Measurements on unstrained Pt3V (Cu3Au type, Pm-3m) find a saturation moment per atom of 0.0253 μB (atomically ordered). DFT (r2SCAN) predicts that cubic Pt3V (Pm-3m) (+1% uniaxial deformation along [111]) (remark: doubtful) has a magnetic moment of 0.33 μB per atom.
HSEsol+SOC gives hexagonal Ni3W4 (P6/mmm) (using the Ta4Ni3 cell parameters) a theoretical band gap of 0.00 eV.
HSE06+D3(BJ) predicts that monoclinic ZnN6 (P21/c) (+0.75% uniaxial deformation along [010]) has a theoretical smallest direct gap of 5.385 eV.
hybrid DFT (HSE06) gives orthorhombic MnEuSbF (Pmmn) a theoretical band gap of 1.21 eV.
hybrid DFT (HSE06) gives trigonal YScN2 (P-3m1) a theoretical smallest direct gap of 1.657 eV.
r2SCAN+D3(BJ) predicts that Hf2PtS5Se (P3m1) has a lowest optical phonon at the zone centre (negative if imaginary) of 21.00 cm⁻¹.
HISS gives orthorhombic Co2N (Pnnm) ([010], [100] shear strain component = +3.6%) (remark: doubtful: it relaxed to a cell whose proportions differ from the given one's by over 8%) a density of states within about 0.2 eV of the Fermi level of 0.368 states/eV per atom, an energy relative to the unstrained cell of 5.586 meV/atom and a shear stress of 5.707 GPa.
LC-ωPBE gives tetragonal Y2GeMoO8 (I-4) a volume of 11.8 Å³ per atom.